According to r²SCAN, Mg5AuZn4 (space group P4/mmm) has a resistivity–mean free path product along the worst axis of 11.0 ×10⁻¹⁶ Ω m².